Calculated properties

4H-SiC (P63mc) with Cd on 2.78% of the Si sites (1.3×10²¹ cm⁻³), periodic array of neutral dopants, site beside 4 C (hexagonal), at the undoped r2SCAN lattice, site symmetry 3m, no spin-orbit coupling by LAK on r²SCAN geometries (remark: not checked against measurements; another form is close in energy, and other methods may prefer it; the valence band edge is ill-defined) => majority-spin VB edge shift (doped − undoped), lowest split level -0.220 eV, weight of the valence band maximum (VBM) state in its lowest split level, majority spin 62 %, doping-induced shift of the second-lowest level of the split valence band edge (majority spin) 0.397 eV, share of the valence-band-edge spectral weight in its second-lowest split component (majority spin) 32 %
F-43m SiGe host with zinc incorporated at 3.12% of the germanium lattice positions (7.3×10²⁰ cm⁻³), neutral dopants arranged periodically in an ordered alloy, fixed undoped r2SCAN cell, without spin-orbit interaction by TASK on r²SCAN geometries (remark: not checked against measurements) => shift of the lowest VBM sublevel (doped − undoped) -0.750 eV, spectral weight carried by the lowest component of the split valence band maximum 13 %, change in energy with doping of the next-to-lowest level arising from valence band edge splitting 0.278 eV, spectral weight of the second-lowest sublevel of the split valence band edge 86 %
SiGe (F-43m) with Cd on 6.25% of the Ge sites (1.5×10²¹ cm⁻³), ordered alloy, periodic array of neutral dopants, at the undoped r2SCAN lattice, no spin-orbit coupling by HSE06 on r²SCAN geometries (remark: not checked against measurements) => shift of the lowest VBM sublevel (doped − undoped) -0.787 eV, spectral weight carried by the lowest component of the split valence band maximum 23 %, change in energy with doping of the next-to-lowest level arising from valence band edge splitting 0.547 eV, spectral weight of the second-lowest sublevel of the split valence band edge 73 %
hexagonal 2H-MoTe2 (P63/mmc) with Mo sites 2% occupied by V (2.6×10²⁰ dopants/cm³), bulk layered host at its undoped r2SCAN+rVV10 lattice constants, regularly spaced neutral dopants, without spin-orbit effects by LAK on r²SCAN+rVV10 geometries (remark: not checked against measurements) => doping-induced shift of the lowest level of the split valence band edge (minority spin) -0.135 eV, minority-spin spectral weight carried by the lowest level arising from the splitting of the valence band maximum (VBM) 11 %, shift due to doping of the second-lowest minority-spin level arising from the splitting of the valence band maximum (VBM) 0.063 eV, spectral weight of the next-to-lowest minority-spin level formed by the splitting of the top of the valence band 85 %
Zn2SnO4 (P4122) with Mo at 3.1×10²¹ cm⁻³ on 12.5% of Zn sites, ordered array of neutral impurities, 6 nearest-neighbor O, pure host's r2SCAN lattice, spin-orbit coupling neglected by DFT-r2SCAN (remark: not checked against measurements; the valence band edge is ill-defined) => doping-induced shift of the lowest level of the split valence band edge (minority spin) -0.108 eV, minority-spin spectral weight carried by the lowest level arising from the splitting of the valence band maximum (VBM) 48 %, shift due to doping of the second-lowest minority-spin level arising from the splitting of the valence band maximum (VBM) 0.029 eV, spectral weight of the next-to-lowest minority-spin level formed by the splitting of the top of the valence band 26 %
F-43m AlAs host with germanium incorporated at 1.56% of the arsenic lattice positions (3.4×10²⁰ cm⁻³), non-SOC calculation, ordered array of neutral impurities, host at its undoped r2SCAN lattice constants by LAK on r²SCAN geometries (remark: not checked against measurements; its carriers are neither clearly free nor bound; the valence band edge is ill-defined) => doping-induced shift of the lowest level of the split valence band edge (minority spin) -0.163 eV, minority-spin spectral weight carried by the lowest level arising from the splitting of the valence band maximum (VBM) 38 %, shift due to doping of the second-lowest minority-spin level arising from the splitting of the valence band maximum (VBM) 0.187 eV, spectral weight of the next-to-lowest minority-spin level formed by the splitting of the top of the valence band 61 %
ZnO (P63mc) with Ge on 6.25% of the Zn sites (2.6×10²¹ cm⁻³), periodic array of neutral dopants, at the undoped r2SCAN lattice, site symmetry m, no spin-orbit coupling by DFT-r2SCAN (remark: not checked against measurements) => shift of the lowest VBM sublevel (doped − undoped) -0.199 eV, spectral weight carried by the lowest component of the split valence band maximum 14 %, change in energy with doping of the next-to-lowest level arising from valence band edge splitting -0.051 eV, spectral weight of the second-lowest sublevel of the split valence band edge 36 %, ΔEVB of the third-lowest split valence band edge level on doping -0.009 eV, spectral weight of the third-lowest level into which the valence band edge splits 14 %
cubic BN (F-43m) with C/(C+B) = 3.12% (2.7×10²¹ cm⁻³), neutral dopant in a 3m configuration, repeated periodically, cell clamped at the dopant-free r2SCAN lattice, SO coupling ignored by TASK on r²SCAN geometries (remark: not checked against measurements) => doping-induced shift of the lowest level of the split valence band edge (minority spin) -0.969 eV, minority-spin spectral weight carried by the lowest level arising from the splitting of the valence band maximum (VBM) 9 %, shift due to doping of the second-lowest minority-spin level arising from the splitting of the valence band maximum (VBM) -0.063 eV, spectral weight of the next-to-lowest minority-spin level formed by the splitting of the top of the valence band 65 %, shift on doping of the third-lowest level into which the valence band edge splits, minority spin 0.479 eV, spectral weight of the 3rd-lowest sublevel of the split valence band maximum, minority-spin channel 24 %